Calculated properties

gaseous SbCl2(SH), name: dichloro(sulfanyl)antimony
functional: ωB97X-D3(BJ)
net Hirshfeld charge on the Sb atom: 0.44 e
Hirshfeld charge per Cl atom: -0.18 e
q_Hirshfeld(SH): -0.08 e

underdense amorphous InGaZnO4 of density 4.75 g/cm³, In atom (with a share of the trapped electrons; neighbours O at 2.01, 2.19 and 2.31 Å; nearest metal In at 2.72 Å; 2.7 Å from the defect) at interstitial H (charge -1; as a hydroxyl; nearest metals Zn at 2.6 Å, Zn at 2.6 Å, In at 2.7 Å, Ga at 2.8 Å and Ga at 3.1 Å)
functional: r2SCAN
remark: not checked against measurements; a learned potential made the glass; metals trap two of the electrons, and in HSE06 such forms are almost never as stable as charge +1; without the cell's charged background, about 0.2 eV higher per unit of positive charge; with the core hole its sign may differ
In 1s binding energy shift in the initial-state approximation, relative to the In mean in the pristine film: 0.46 eV
ΔEB(In 1s, initial state) with respect to the same site in the defect-free cell: 0.36 eV